Calculated properties

Calculations on TiHCl in R-3m with r2SCAN+rVV10 yield a density of 3.59 g/cm³, an energy above competing phases of 58 meV/atom, a cohesive energy of 4.02 eV/atom and a states at Fermi level of 0.42 per eV per atom.